First-principles data

## Ca2PtP (space group Amm2, No. 38)
hybrid DFT (HSE06) results
transverse wave speed c_T in a polycrystalline solid: 2.378 km/s
Debye temperature from elastic constants: 276.7 K

## Cd4HgZnTe6 (space group P3m1, No. 156)
Stillinger-Weber (force field) results
lowest Γ-point phonon frequency excluding acoustic modes (imaginary reported as negative): 22.27 cm-1

## Zn5OSe4 (space group I-4m2)
hybrid DFT (HSE06) results
computed lowest direct bandgap: 1.961 eV

## KAlSiO4 (space group I-4)
DFT (r2SCAN) results
ΔE_f: -3.05 eV per atom
observed: KAlSiO4 (kaliophilite): formation enthalpy -2124.7 kJ/mol (298.15 K)

## Ga5P4Sb (space group Imm2, No. 44)
PET-MAD-S 1.6 (machine-learned potential) results
ΔE_f: -0.43 eV per atom

## Sc2Se3 (space group C2/c, No. 15)
optB86b-vdW results
remark: doubtful: it includes the strain energy of another functional's geometry
ΔE_f: -1.72 eV per atom

## NaBa2TlI6 (space group R3, No. 146)
PBEsol+D3 results
remark: doubtful: it includes the strain energy of another functional's geometry
ΔE_f: -1.83 eV per atom

## BaInAs (space group P3m1)
DFT-PBEsol results
conduction-band effective mass: 0.44 m_e